DFT-HSE06 gives ZnInGaSe4 (I-4) a computed bandgap energy of 1.9 eV.

r2SCAN-L predicts that In$_{2}$Rh (No. 123) has an average Fermi velocity of 6.934 10⁵ m/s and a ΔE relative to I4/mcm of 2.56 meV atom⁻¹.

r2SCAN+D3(BJ)-ATM predicts that Ba$_{4}$Po$_{3}$S (No. 221) has a lowest ω$_{opt}$(Γ) (< 0 if imaginary) of -36.97 cm^-1, an average ε$_{∞}$ of 5.675, a static refractive index n(0) averaged over directions of 2.382 and a birefringence (n$_{e}$ − n$_{o}$) of 0.000.

DFT-PBEsol predicts that Zr2N2Se (P63/mmc) has a computed E$_{g}$^dir of 1.470 eV.

DFT-r2SCAN predicts that AlB3As4 (R3m) (at 8 GPa) (remark: without LO-TO splitting) has an ω$_{max}$(Γ) of 725 cm^-1.

HSE06+D3(BJ) predicts that S$_{2}$Sn (No. 166) (uniaxial strain ∥ [1-100]: +3%) has a lowest ω$_{opt}$(Γ) (< 0 if imaginary) of 27.69 cm^-1.

PET-MAD-S 1.6+D3(BJ) (machine-learned potential) predicts that Ga4Al4TeSe7 (P3m1) (-2% uniaxial strain along [11-20]) has a V/N of 25 Å3/atom.

HLE17 gives AlIrLiTa (No. 216) ((001) biaxial strain, ε = +4.5%) (remark: doubtful: the gap is so narrow that the bands may be crossed or inverted) a computed bandgap energy of 0.1 eV.

DFT-r2SCAN gives NOP (No. 81) a computed E$_{g}$^dir of 5.096 eV.

DFT-r2SCAN predicts that Ca3SiO5 (P-43m) has a crystal density of 3.099 g/cm^3, an average nearest-neighbor distance of 1.971 Å, a unit-cell edge length a of 4.964 Å and an average distance between Ca and its 6 nearest neighbours of 2.411 Å. Experimentally, Ca3SiO5 (hatrurite, R3m) has a density of 3.02 g/cm³.

DFT-PBEsol gives NbSi$_{6}$TaW (No. 42) an intrinsic resistivity at 300 K of 12 μΩ-cm.

PET-OMat-S (machine-learned potential) predicts that Al$_{3}$As$_{3}$In$_{2}$P$_{2}$ (No. 160) has a V/N of 25 Å3/atom.

PET-MAD-S 1.6 (machine-learned potential) gives LaO$_{2}$ (No. 71) a V/N of 16 Å3/atom.

DFT-PBEsol gives Mg2NiCu3 (R-3m) a lowest ω$_{opt}$(Γ) (< 0 if imaginary) of 104.8 cm^-1.

DFT-PBEsol predicts that RaSrSTe (R3m) (on the lattice of BaSrSTe) has a lowest ω$_{opt}$(Γ) (< 0 if imaginary) of 74.36 cm^-1, an average ε$_{∞}$ of 5.871, a static refractive index n(0) averaged over directions of 2.423 and a birefringence (n$_{e}$ − n$_{o}$) of -0.007.

DFT-PBEsol predicts that AlAuPt$_{2}$ (No. 123) (lattice fixed to that of Pt$_{2}$CuAl) has a lowest ω$_{opt}$(Γ) (< 0 if imaginary) of 103.7 cm^-1.

evGW0@r2SCAN predicts that CdBe3SeTe3 (Amm2) has a computed bandgap energy of 3.1 eV.

DFT-PBEsol predicts that L21 Co$_{2}$MnSi (+4.5% biaxial strain in (110), no Poisson relaxation) has a lowest ω$_{opt}$(Γ) (< 0 if imaginary) of 212.7 cm^-1.

PET-MAD-S 1.6 (machine-learned potential) predicts that Si$_{5}$Sn (No. 119) (remark: without LO-TO splitting) has an ω$_{max}$(Γ) of 483 cm^-1.

DFT-r2SCAN predicts that CNNb$_{2}$Ta$_{2}$ (No. 156) ((0001) biaxial strain, ε = +1%) has a unit-cell edge length a of 3.148 Å, a c of 9.722 Å, a crystal density of 11.42 g/cm^3, an average nearest-neighbor distance of 2.186 Å, a distance from tantalum to the closest atom in its first coordination shell of 2.167 Å and a first-shell Ta bond distance (max.) of 2.192 Å.

r2SCAN+D3(BJ) gives BiITe (No. 156) a V/N of 39 Å3/atom.

MACE-MPA-0 (machine-learned potential) predicts that NbRu$_{3}$TaTi (No. 99) has a B$_{0}$ of 203 GPa.

DFT-HSE06 predicts that Cs2PtCl2Br2 (Pmm2) (-2% biaxial strain in the (001) plane) has a lowest ω$_{opt}$(Γ) (< 0 if imaginary) of 47.31 cm^-1.

DFT (LDA) predicts that Li5PSe (P4/mmm) has a computed E$_{g}$^dir of 1.987 eV.

MACE-MPA-0 (machine-learned potential) gives Co4Cu5 (I4/mmm) (on the lattice of Co4Pt5) (remark: without LO-TO splitting) an ω$_{max}$(Γ) of 161 cm^-1.

PET-OMAD-S (machine-learned potential) predicts that CdMgP$_{4}$Sn$_{2}$ (No. 82) has a B$_{0}$ of 59 GPa.

DFT-PBEsol gives HfO$_{6}$TaY (No. 102) a CBM effective mass of 1.56 m₀.

HSEsol gives AsBeK (No. 187) (lattice fixed to that of KBeP) a lowest ω$_{opt}$(Γ) (< 0 if imaginary) of 119.0 cm^-1.

DFT-HSE06 gives Hg$_{3}$MgNiRh (No. 12) (at p = 8 GPa) a DOS within ~0.2 eV of E$_{F}$ of 0.328 states/eV per atom.

DFT-PBEsol predicts that C$_{4}$Nb$_{2}$TaW (No. 25) has an elastic Debye temperature θ$_{D}$ of 567.8 K.

DFT-r2SCAN gives AuIn$_{3}$Sr$_{2}$ (No. 8) a formation enthalpy of -0.7 eV per atom.

DFT-PBEsol gives K2SrSiO4 (I-42m) a V/N of 17 Å3/atom.